DFT results

Compound & Case & Functional & Remark & Vacuum level (VL) shift due to the adsorbate, referenced to the adsorbate-free surface [eV] \\
\hline
bare GaAs(110) & intact adsorbed H2S, coverage 0.74 per nm² & r²SCAN on r²SCAN+rVV10 geometries & - & -0.18 \\
clean anatase TiO$_2$(101) & intact adsorbed MoF6, θ = 0.86 nm⁻² & r²SCAN on r²SCAN+rVV10 geometries & at best metastable, as a reacted form is lower & 0.70 \\
pristine (0001) facet of hexagonal-phase La$_2$O$_3$ & intact adsorbed MoF6, θ = 0.83 nm⁻² & r²SCAN on r²SCAN+rVV10 geometries & partly dissociated, with a bond stretched by over 18%; at best metastable, as a reacted form is lower; a bond of the surface opens & 1.29 \\
AlN(0001) with 3/4 ML of F (1 ML = one per top-layer Al atom) & intact adsorbed HF, θ = 1.00 nm⁻² & r²SCAN on r²SCAN+rVV10 geometries & the slab has an unscreened polarization field; partly dissociated, with a bond stretched by over 18%; a bond of the surface opens & 0.60 \\